DFT results

Bi5Sr3 in Fdd2 was studied in r2SCAN meta-GGA, where its magnetization M equals 0.0 μ_B/atom.

CrPr7Cs24O24 in Cm was studied in r2SCAN0 (remark: 4f moments left out; the magnetic order is undecided), where its magnetization M equals 0.0 μ_B/atom.

TiGa4Mg8O16 in P-1 was studied in r2SCAN meta-GGA, where its magnetization M equals 0.0 μ_B/atom.

Within r2SCAN+rVV10, In4CdSb4S in Imm2 is found to have a magnetization M of 0.0 μ_B/atom.

Within r2SCAN meta-GGA, Al2GeO5 in Cmcm is found to have a magnetization M of 0.0 μ_B/atom.

Within r2SCAN meta-GGA, Al2Si2O7 in C2/m is found to have a magnetization M of 0.0 μ_B/atom.

Au2Mg9Sr in I4_1/amd was studied in r2SCAN meta-GGA, where its magnetization M equals 0.0 μ_B/atom.

Within r2SCAN+rVV10, ordered Mg0.2Zn0.8Se in P3m1 is found to have a magnetization M of 0.0 μ_B/atom.